compound, symmetry, functional, result
Ag2MnPdF6, No. 14, r2SCAN+U, magnetic moment per atom 0.30 μB/atom
2H-WSeS, -, r2SCAN+D4, V/N 19.4 Å^3/atom